Simulation summary

orthorhombic GaBa4O(110) slab [Pmn2_1, no. 31], slab thickness = 12.4 Å
functional: optB88-vdW
electronic DOS in a window of about ±0.2 eV centered on the Fermi energy: 0.809 states/eV per atom

RuB, (10-10) film, about 12 Å thick
functional: r²SCAN
electronic DOS in a window of about ±0.2 eV centered on the Fermi energy: 0.361 states/eV per atom